Al2O3/As-terminated In0.5Ga0.5As(001), As atom (bonded to 1 Ga at 2.42 Å, 1 Al at 2.47 Å and 1 In at 2.66 Å; 5.5 Å from the defect's centre; 1.0 Å into the In0.5Ga0.5As from the interface) at a regular As-As bond with added 2 H (charge 0; 1.2 Å into the In0.5Ga0.5As from the interface) in a stack; PBEsol ΔSCF on HSE06 geometries (remark: atoms' shifts narrowly missed their lab check; one small model of the interface; the alloy is an ordered stand-in; atoms move off their sites); As 3d CLS vs. the mean BE in the defect-free In0.5Ga0.5As interior -0.34 eV; arsenic 3d chemical shift excluding final-state screening, referred to the average photoemission line inside the In0.5Ga0.5As without the defect -0.46 eV; core-hole relaxation part of the As 3d chemical shift with respect to the mean line inside the defect-free In0.5Ga0.5As 0.12 eV
4H-silicon carbide in P6_3mc, complex formed by As at the Si position and F at the C position, 4H polytype, charge +2, on the C site with 4 Si at 1.89 Å and the Si site with 4 C at 1.89 to 1.90 Å, atom: As with 3 C at 1.95 to 1.98 Å, part of the defect; HSE06 ΔSCF on r2SCAN geometries (remark: such values missed their lab check); As 3d XPS chemical shift vs. As on the Si site (q = +1) -1.16 eV
zinc blende gallium(III) arsenide, Be at the Ga position, charge -1, atom: As with 1 Be at 2.30 Å and 3 Ga at 2.45 Å, 2.3 Å from the defect; r2SCAN ΔSCF (remark: such values missed their lab check; one k-point can split like atoms by about 0.3 eV); ΔEB(As 3d) relative to the perfect crystal -0.45 eV; initial-state As 3d binding-energy shift with respect to the pristine crystal -0.49 eV; final-state relaxation contribution to the As 3d BE shift from the perfect-lattice value 0.04 eV